DFT results

orthorhombic PdNiGe2 (palladium nickel germanide) [Pmn21, No. 31] was studied in DFT (PBE), where its maximum first-shell Ni–neighbour separation r_max equals 2.981 angstrom. Within DFT (PBEsol), Ni2GeSi [Pmn21] (+1.5% uniaxial strain along [001]) is found to have a maximum first-shell Ni–neighbour separation r_max of 2.837 angstrom and a mean transverse normal strain of -0.512 %. BaNi2As2 [C2/m] (+1.6% biaxial strain in the (001) plane) was studied in DFT (PBEsol), where its maximum first-shell Ni–neighbour separation r_max equals 2.363 angstrom and its relative change in the (001) interplanar spacing equals -1.149 %. monoclinic Pd3Ni3GeSi2 [Pm, No. 6] (-1.5% [100] uniaxial strain) was studied in DFT (PBEsol), where its maximum first-shell Ni–neighbour separation r_max equals 2.831 angstrom and its mean transverse normal strain equals 0.603 %. monoclinic PdNi3Ge4 (palladium nickel germanide) [Pm, No. 6] (at 4.5 gigapascals) was studied in DFT (PBE), where its maximum first-shell Ni–neighbour separation r_max equals 2.859 angstrom and its volume change equals -3.146 %. monoclinic ZrTiNi2Si4 (zirconium titanium nickel silicide) [Pm, No. 6] (+3% equibiaxial strain in (010)) was studied in DFT-LDA, where its maximum first-shell Ni–neighbour separation r_max equals 2.652 angstrom and its relative change in the (010) interplanar spacing equals -2.314 %. orthorhombic intermetallic MnCoPtNi [Pmm2, No. 25] (+1% equibiaxial strain in (100)) was studied in DFT (PBEsol), where its maximum first-shell Ni–neighbour separation r_max equals 2.689 angstrom and its relative change in the (100) interplanar spacing equals -0.581 %. PtNiSi2 [Pmn21] (+1.5% uniaxial strain along [010]) was studied in DFT (PBE), where its maximum first-shell Ni–neighbour separation r_max equals 2.857 angstrom and its mean transverse normal strain equals -0.492 %.